First-principles data

We ran r²SCAN+rVV10 on a nanosheet of ordered Sn$_{0.5}$Ge$_{0.5}$Se (P2$_1$/c) (2L) and found that its mean nearest-neighbour (NN) spacing is 2.593 Å, its out-of-plane distance between the outermost atoms is 8.625 Å and its mean interlayer distance is 5.604 Å.
When Ni$_2$Cu$_7$ (P$\bar{3}$1m) is calculated with DFT (LDA), the electronic density of states near the Fermi level (within about 0.4 eV) is 0.569 states/eV per atom.